Calculated properties

* Al8N2AsP3Sb2 in C2: SevenNet-0 (machine-learned potential) lowest zone-centre optic mode frequency (negative when imaginary) 69.87 cm^-1
* ScBi3Al2O9 in C2/m: MACE-MPA-0 (machine-learned potential) atomic volume 12.2 Å^3/atom
* Ga2Rh2YMg in P-3m1: MACE-MPA-0 (machine-learned potential) G_Hill 39.50 GPa, polycrystalline Young's modulus (Hill) 103.2 GPa, elastic tensor component C11 172.6 GPa, elastic tensor component C12 76.66 GPa, elastic tensor component C13 55.29 GPa, elastic tensor component C33 109.6 GPa
* Ru3IrDy2Si4 in C222: DFT-PBEsol atomic volume 16.2 Å^3/atom
* zinc-blende beryllium sulfide: DFT-HSE06 cell parameter a 4.851 Å, mass density 2.390 g cm⁻³, mean NN distance 2.101 Å, minimum first-shell distance around S 2.101 Å, maximum distance from S to its first-shell neighbors 2.101 Å [measured: a = 4.865 Å (sphalerite, 298 K), density 2.36 g/cm³ (ZnS type)]
* gadolinium fluoride in P6_3/mmc: DFT-PBEsol calculated electronic band gap 4.10 eV [measured: GdF3 (Pnma): band gap 11.0 eV (film)]
* Ti2WCu6 in P6/mmm: PET-MAD-S 1.6 (machine-learned potential) lowest zone-centre optic mode frequency (negative when imaginary) 46.30 cm^-1
* GaHg2RbTe4 in I222, using the RbHg2InTe4 cell parameters: evGW@r2SCAN calculated minimum direct band gap 2.557 eV